Within HSE06, the (110) facet of orthorhombic platinum monosilicide (9.1 Å thick) (remark: doubtful: it includes the strain energy of another functional's geometry) is found to have a specific surface energy of 1.55 J/m2. Within LC-ωPBE, In₄NAs₃ in P2₁ (remark: doubtful) is found to have a calculated maximum bandgap in the neighbourhood of the Fermi energy of 3.319 eV and a calculated HOMO-LUMO gap of 3.319 eV. Within r2SCAN+rVV10, an isolated sheet of HfZr₂TiS₈ in Pm (number of layers: 1) is found to have a CBM depth below vacuum of 5.59 eV. Within r2SCAN+SOC, the (100) surface of BaPdSi3 in I4mm (4.4 Å film) is found to have a specific surface energy of 0.81 J/m2.